Simulation summary

## NiSi deposited on InAlP₂(001)
r2SCAN results
interface energy: 1.11 J/m²

## Cd deposited on 4H-SiC(000-1)
r2SCAN results
interface energy: 1.63 J/m²

## RuAl deposited on ZnO(0001)
r2SCAN results
interface energy: 0.46 J/m²

## TiN deposited on InAlP₂(001)
r2SCAN results
interface energy: 1.63 J/m²

## GdB₂ deposited on c-BN(001)
r2SCAN results
interface energy: 3.17 J/m²

## Sn₄As₃ deposited on ZnO(0001)
r2SCAN results
interface energy: 1.17 J/m²

## Pd₂Si deposited on Ge(111)
r2SCAN results
interface energy: 0.64 J/m²

## LaTe on GaP(110)
r2SCAN results
interface energy: 0.45 J/m²

## NbAu₂ deposited on InP(100)
r2SCAN results
interface energy: 0.96 J/m²

## NbC deposited on GaSb(110)
r2SCAN results
interface energy: 1.19 J/m²

## Tl on AlAs(110)
r2SCAN results
interface energy: 0.88 J/m²

## α-FeSi₂ deposited on Ga₂AsSb(110)
r2SCAN results
interface energy: 1.49 J/m²

## Re on In2AsP(001)
r2SCAN results
interface energy: 1.28 J/m²

## Hf₂Si deposited on Si(110), with interfacial Te
r2SCAN results
interface energy: 1.10 J/m²

## NiAl deposited on Si(110)
r2SCAN results
interface energy: 0.96 J/m²

## VB on InAlAs2(110)
r2SCAN results
interface energy: 2.04 J/m²